Computed values

Q: What does r²SCAN give for a monoclinic Co3Si5(20-1) slab (C2/m) (ISPIN = 1)?
A: The surface energy is 1.68 J/m².

Q: What does PBEsol give for a tetragonal Nb2Fe(110) slab (I4/mmm)?
A: The surface energy is 2.46 J/m².

Task: estimate the r²SCAN result for a cubic FeGe(110) slab.
Answer: surface energy 1.12 J/m²

Task: estimate the PBEsol result for a hexagonal AcVGe3(11-20) slab (P63/mmc).
Answer: surface energy 1.26 J/m²

Task: estimate the PBEsol result for an orthorhombic Cu2AuSn(201) slab (Pmmn).
Answer: surface energy 0.84 J/m²

Q: What does r²SCAN give for a tetragonal Na3SiB3O8(100) slab (P-4) (remark: perhaps lowered by a distortion)?
A: The surface energy is 0.93 J/m².

Q: What does r²SCAN+rVV10 give for a tetragonal Ca2SnS4(100) slab (I-4)?
A: The surface energy is 0.28 J/m².

Task: estimate the r²SCAN result for a L12 Mn3Ir(221) slab (Pm-3m).
Answer: surface energy 2.12 J/m²

Task: estimate the r²SCAN result for the (010) surface of SrNdCrRuO6 (P21).
Answer: surface energy 1.51 J/m²

Q: What does r²SCAN+rVV10 give for a cubic MgTe(110) slab (I-43m)?
A: The surface energy is 0.34 J/m².

Q: What does r²SCAN give for a trigonal Ni12Be5AlSi6(11-20) slab (P3) (ISPIN = 1)?
A: The surface energy is 2.29 J/m².

Task: estimate the r²SCAN result for a tau-MnAl(100) slab (P4/mmm).
Answer: surface energy 1.91 J/m²

Q: What does r²SCAN give for a trigonal Sr2Th4H13(0001) slab (P3m1)?
A: The surface energy is 0.63 J/m².

Task: estimate the r²SCAN+U result for a wurtzite MnO(10-10) slab.
Answer: surface energy 1.02 J/m²

Task: estimate the r²SCAN result for a tetragonal Sr2Mn2OSe2F2(105) slab (I4/mmm) (remark: may be polar).
Answer: surface energy 0.81 J/m²

Q: What does r²SCAN give for an orthorhombic AgAlO2(011) slab (Pna21)?
A: The surface energy is 1.26 J/m².

Task: estimate the r²SCAN result for an orthorhombic MgPt3O4(100) slab (Cmmm).
Answer: surface energy 1.48 J/m²

Q: What does r²SCAN give for a tetragonal Mn2AlGe(112) slab (I4/mmm)?
A: The surface energy is 1.08 J/m².

Q: What does r²SCAN give for the (10-14) surface of Li2SrIn2Ge2 (R-3m)?
A: The surface energy is 0.50 J/m².

Task: estimate the r²SCAN result for the (11-20) surface of HfNbMn3Zn (P63mc).
Answer: surface energy 2.09 J/m²

Task: estimate the r²SCAN result for a tetragonal Ni2Pd3(105) slab (P4/nmm).
Answer: surface energy 1.60 J/m²

Task: estimate the r²SCAN result for the (001) surface of NbNiSi (Pnma) (no spin).
Answer: surface energy 2.88 J/m²

Task: estimate the r²SCAN result for a rhombohedral Co4Si7(0001) slab (R-3m) (ISPIN = 1).
Answer: surface energy 1.60 J/m²

Task: estimate the r²SCAN result for the (104) surface of Fe2CoPt (P4/mmm).
Answer: surface energy 2.11 J/m²